When an O atom (bonded to 1 In and 3 Zn; 3.26 Å from the defect) at interstitial H (charge +1; as a hydroxyl; nearest metals Ga at 2.4 Å, Zn at 2.5 Å, Zn at 2.7 Å, Zn at 2.8 Å and Ga at 3.0 Å) in amorphous InGaZnO4 is calculated with LAK on r2SCAN geometries (remark: such values missed their lab check; a learned potential made the glass), the electric quadrupole coupling constant C_Q of the O-17 nucleus is 1.64 MHz.